DFT results

formula  space group  case  theory  remark  E_surf [J/m^2]
tetragonal lithium iron arsenide (LiFeAs)  P4/nmm  (100) slab, 5.7 Å thick  DFT-PBE  -  1.10
B2 TiRu (110) surface  -  6.5 Å thick  PET-OMat-S (machine-learned potential)  -  2.54
HfTiSi2  P21/m  (010) surface, 3.7 Å film  DFT-PBEsol  doubtful: it includes the strain energy of another functional's geometry  2.15
YInN2  P4/mmm  (110) surface, 4.8 Å film  MACE-MPA-0 (machine-learned potential)  -  0.76